Calculated properties

When CsNbO3 [P4mm] is calculated with sX-LDA, the calculated band gap Eg is 2.91 eV.
We ran r²SCAN on BiInCdSe [R3m] and found that its V/N is 33.8 A^3/atom.